First-principles data

With TASK, we obtain for NbS2 [R-3m] an average DOS within approximately ±0.2 eV of the Fermi level of 0.585 states/eV per atom and a mean Fermi velocity ⟨vF⟩ of 4.656 10⁵ m/s.
With r2SCAN, we obtain for Ba1 Si1 Sr1 [No. 216] a volume per atom of 40.1 Å3/atom.
With MACE-MPA-0 (machine-learned potential), we obtain for scandium disilicide (ScSi2) [No. 191] (on the lattice of YSi2) (remark: without LO-TO splitting) an ω_max(Γ) of 373 cm-1.
Calculations on Fe1 S1 Se1 [No. 31] with r2SCAN yield a volume per atom of 14.9 Å3/atom.
Calculations on Al2 B1 [No. 164] with HSE06 yield a minimum optical phonon frequency ω_min at the Γ point (imaginary modes negative) of 98.75 cm-1.
Calculations on I2 O2 Pb2 Sr1 [No. 12] with rVV10 (remark: without LO-TO splitting) yield an ω_max(Γ) of 395 cm-1.
With HSE06, we obtain for B1 Mg1 Rh3 [No. 221] (remark: doubtful: it includes the strain energy of another functional's geometry) a heat of formation of -0.55 eV/atom.
With PBEsol, we obtain for Al1 Cd1 Ga1 S2 Se1 Te1 [No. 1] a B0 of 38 GPa.